Ba3GaN3 (Cmcm) | r2SCAN | formation energy from the elements -0.6 eV/atom
Mo5SiAs2 (I4/mcm) | r2SCAN | formation energy from the elements -0.2 eV/atom
monoclinic KGaZrSe4 (potassium gallium zirconium selenide) (C2/m, No. 12) | HSE06 | formation energy from the elements -1.2 eV/atom
AgZr7S14 (P-3) | r²SCAN+rVV10 | formation energy from the elements -1.7 eV/atom